BaNiCu$_{2}$ (R$\bar{3}$m)
functional: optB86b-vdW
formation energy from the elements: 0.0 eV/atom

Cs$_{2}$ThCl$_{4}$IBr (Cm)
functional: HSE06
formation energy from the elements: -2.2 eV/atom

SrAg$_{2}$S$_{2}$ (P$\bar{3}$m1)
functional: LDA
formation energy from the elements: -1.0 eV/atom

YLuO3 (R32)
functional: r2SCAN+D3(BJ)-ATM
formation energy from the elements: -3.9 eV/atom

Ta$_{5}$NbC$_{3}$ (Cm)
functional: PET-OMAD-S (machine-learned potential)
formation energy from the elements: -0.6 eV/atom

ZrTeS$_{4}$ (C2/m)
functional: rVV10
formation energy from the elements: -0.9 eV/atom

Ti$_{6}$Al$_{3}$C$_{2}$N (Cm)
functional: PBEsol
formation energy from the elements: -0.9 eV/atom

Pd2AgZn6 (P-62m)
functional: rev-vdW-DF2
formation energy from the elements: -0.2 eV/atom